First-principles data

We ran DFT-r2SCAN on Li₄PbS₄Se₂Sn (#8) and found that its hole mass (harmonic mean over directions) is 0.832 m_e and its energy of mixing from Li2SnS2Se and Li2PbS2Se in the Cmc21 structure is -0.241 meV/atom. When V substituting for Ti in a sheet of Hf2TiSe6 (1 in 4) is calculated with DFT-PBEsol, the work function is 5.42 eV. When sulfur-site chlorine in ordered Hg₀.₅Zn₀.₅S (#115) (1 in 16) is calculated with DFT-HSE06, the substitution energy is 0.74 eV. When the (11-20) surface of LaYBiTe (R3m) (9.0 Å film) is calculated with DFT (LDA), the work function is 3.61 eV.